Calculated properties

Formula  Method  Energy change on exchange with a surface atom [eV]
single Pt adatom on Cu(100) with both in-plane lattice constants reduced by 1.5%  r2SCAN+rVV10  -0.559